* tetragonal TiZnZr (space group I4mm): PBEsol+DMFT maximum dynamically screened moment of a d shell in the paramagnetic state 0.206 μ_B, largest instantaneous d-electron local moment 1.691 μ_B, mass enhancement m*/m 1.120